Simulation summary

## transition state for the oxidative addition reaction Ru(CH2CHCH2)2 + N2H4 → Ru(CH2CHCH2)2(NH2)2 in the gas phase, singlet path, step 2 of 2
ωB97X-D3(BJ) results
remark: spin-contaminated
length of the nitrogen–nitrogen bond that breaks during the reaction: 1.91 Å
Mayer bond index of the scissile N–N bond: 0.59
bond distance d_Ru–N of the shorter bond created by the reaction: 1.98 Å
Mayer bond order of the shorter Ru-N bond formed in the reaction: 0.69
r(Ru–N) for the longer of the bonds formed in the reaction: 2.23 Å
Mayer bond order of the longer Ru-N bond formed in the reaction: 0.46